DFT results

compound & method & remark & result \\
\hline
AlSb(100) grown on CaB$_2$O$_4$(101) & r2SCAN+rVV10 & - & interfacial work of separation 0.28 J m-2; minimum atom–atom distance between film and substrate 2.11 Å; interface dipole Δ 0.75 eV \\
hexagonal YSi$_2$(10$\bar{1}$1) grown on TaB$_2$(0001) & r2SCAN+rVV10 & - & interfacial work of separation 3.75 J m-2; minimum atom–atom distance between film and substrate 2.55 Å; contact potential difference Φ(YSi$_2$) − Φ(TaB$_2$) -0.82 eV \\
PrH$_2$(111) grown on Ar(111) & r2SCAN+rVV10 & this method failed a lab check: work of separation & interfacial work of separation 0.13 J m-2 \\
Ga$_2$AsP(100) [zincblende (110)] grown on In$_6$S$_7$(100) & r2SCAN+rVV10 & - & interfacial work of separation 0.91 J m-2; minimum atom–atom distance between film and substrate 2.32 Å; interface dipole Δ -0.28 eV \\
Ag(111) grown on Cr$_2$AlC(0001) & r2SCAN+rVV10 & - & interfacial work of separation 3.45 J m-2; minimum atom–atom distance between film and substrate 2.82 Å; contact potential difference Φ(Ag) − Φ(Cr$_2$AlC) -0.15 eV \\
Fm-3m Co2MnSi(110) on F-43m GaN(110) & r2SCAN+rVV10 & this method failed a lab check: work of separation & interfacial work of separation 2.11 J m-2 \\
AlSb(100) grown on As$_2$O$_5$(100) & r2SCAN+rVV10 & - & interfacial work of separation 2.88 J m-2; minimum atom–atom distance between film and substrate 1.72 Å; interface dipole Δ -1.09 eV \\
Pa(110) grown on ZnSiAs$_2$(101) & r2SCAN+rVV10 & this method failed a lab check: work of separation & interfacial work of separation 1.55 J m-2 \\
HfSiO$_4$(110) grown on Mg$_2$SiO$_4$(100) & r2SCAN+rVV10 & - & interfacial work of separation 0.67 J m-2; minimum atom–atom distance between film and substrate 1.98 Å; interface dipole Δ 0.05 eV \\
I4/mcm BaTe2(101) on P63/mmc MnTe(10-10) & r2SCAN+rVV10 & - & interfacial work of separation 0.61 J m-2; minimum atom–atom distance between film and substrate 2.78 Å; interface dipole Δ -0.89 eV \\
P63/mmc Zr(10-11) on I41/amd HfSiO4(100) & r2SCAN+rVV10 & this method failed a lab check: work of separation & interfacial work of separation 1.71 J m-2 \\
V$_5$Si$_3$(101) grown on Ti$_5$Al$_2$C$_3$(0001) & r2SCAN+rVV10 & - & interfacial work of separation 4.25 J m-2; minimum atom–atom distance between film and substrate 2.46 Å; contact potential difference Φ(V$_5$Si$_3$) − Φ(Ti$_5$Al$_2$C$_3$) -0.46 eV \\